SiO$_2$/4H-SiC structure with polar interfaces, mean line of the regular C atoms inside the 4H-SiC in a stack
functional: PBEsol on HSE06 geometries
remark: one small model of the interface
standard deviation over atoms of the initial-state C 1s shift: 0.10 eV